{"formula": "vanadium mononitride (VN)", "sg": "P-6m2", "case": "silver atom occupying a vanadium lattice site (Ag_V), rich limits set by the pure elements or spontaneous vacancies, ignoring other compounds", "xc": "PBEsol on r²SCAN geometries", "remark": "not checked against measurements", "defect formation energy of dissolved Ag, V-rich chemical potentials, bulk Ag reference [eV]": 6.82, "defect formation energy of dissolved Ag, N-rich chemical potentials, bulk Ag reference [eV]": 4.06}